Calculated properties

CsRbCuAs (space group Pmn21) | r²SCAN | ΔEf: -0.36 eV/atom
Hf3Zn2N (space group Fd-3m) | r²SCAN | ΔEf: -0.56 eV/atom
Zn5Re2N8 (space group I-4m2) | r²SCAN | ΔEf: -0.12 eV/atom
MgBe2F6 (space group Ibam, no. 72) | HSE06 | ΔEf: -3.47 eV/atom